L12 LuGa3 was studied in DFT-r2SCAN (remark: not checked against measurements), where its G/A (ballistic) across (001) equals 0.823 ×10¹⁵ S/m², its G/A (ballistic) across (110) equals 0.823 ×10¹⁵ S/m², its G/A (ballistic) across (111) equals 0.808 ×10¹⁵ S/m² and its mean ballistic G/A, averaged over all planes equals 0.823 ×10¹⁵ S/m².